Calculated properties

| Formula | Symmetry | Theory | ρ × λ (worst axis) [×10⁻¹⁶ Ω m²] |
|---|---|---|---|
| Au3Ca7 | Pbca | r2SCAN | 58.4 |
| CoMgZn | Imma | r2SCAN | 38.2 |
| InSn | P4/mmm | r2SCAN | 8.57 |
| MgPd4Si3Sr2 | P-4m2 | r2SCAN | 24.0 |